According to r2SCAN+U ΔSCF, scaled to measurement, NaLiIBr (space group P3m1, trigonal) has a lowest Eu²⁺ 4f–5d absorption energy of 3.13 eV and a 5d → 4f emission energy E_em of Eu²⁺ of 2.96 eV. At the r2SCAN+U ΔSCF, scaled to measurement level, K3B6O10Br (space group R3m, rhombohedral) shows a lowest Eu²⁺ 4f–5d absorption energy of 3.11 eV and a 5d → 4f emission energy E_em of Eu²⁺ of 2.73 eV. At the r2SCAN+U ΔSCF, scaled to measurement level, K2SiF6 (space group P-3m1, trigonal) shows a lowest Eu²⁺ 4f–5d absorption energy of 3.93 eV. According to r2SCAN+U ΔSCF, scaled to measurement, KBr (space group P63/mmc, hexagonal) has a lowest Eu²⁺ 4f–5d absorption energy of 3.07 eV and a 5d → 4f emission energy E_em of Eu²⁺ of 2.91 eV. At the r2SCAN+U ΔSCF, scaled to measurement level, Sr3PO4N (space group Cc, monoclinic) shows a lowest Eu²⁺ 4f–5d absorption energy of 2.32 eV and a 5d → 4f emission energy E_em of Eu²⁺ of 1.98 eV.